Calculated properties

Q: What does r2SCAN+rVV10 give for the etch step (*N)Si(OH)3 + H2O(g) → *NH + Si(OH)4(g) (H2O breaking the last Si-N back bond, with a neighbouring group of the surface as the proton's relay; once the site has reacted with 2 H2O) on β-Si3N4(0001) with 6.0 OH and 6.0 NH per nm² (1.50 nm² cell) (remark: the reference surface relaxed to a lower form; the surface is metastable, as it has a lower form)?
A: The post-reaction outward dipole of the simulation cell minus that of the pre-reaction surface (any gas-phase product excluded) is 0.47 e Å.

Task: estimate the PBEsol on r2SCAN geometries result for Os on Nb's site in NbSi2 (space group P6222) (rich limits set by the pure elements or spontaneous vacancies, ignoring other compounds) (remark: not checked against measurements).
Answer: defect formation energy of dissolved Os, Nb-rich chemical potentials, bulk Os reference 1.25 eV and defect formation energy of dissolved Os, Si-rich chemical potentials, bulk Os reference -0.73 eV